Calculated properties

formula  symmetry  system  method  calculated bandgap [eV]
ordered RuGe0.4Si0.6  #10  -  WC  0.00
ordered ZrI2.5Br0.5  #38  -  rVV10  0.00
Cu3 S3 Te1 V1  #160  -  DFT-PBEsol  0.77
Bi1 Fe2 Na1 O6  #146  without spin polarization  DFT-HSE06  0.00